| Compound | Space group | Functional | V/N [Å³ per atom] |
|---|---|---|---|
| TiCuIrAl | F-43m | DFT (LDA) | 13.4 |